Simulation summary

We ran PBEsol on Ag3Cu5O4 in Cm (-1.5% biaxial strain in the (001) plane) and found that its longest distance from Ag to its first shell of neighbours is 2.125 Å and its strain normal to the (001) plane is 2.502 %.